Computed values

## Y4P3S (I4/mmm), (001) surface
PET-MAD results
non-dissociative NH3 adsorption energy for structures optimised and evaluated with a machine-learning interatomic potential: -0.90 eV

## SnTi3O(100) surface (Pm-3m)
PET-MAD results
non-dissociative NH3 adsorption energy for structures optimised and evaluated with a machine-learning interatomic potential: -0.76 eV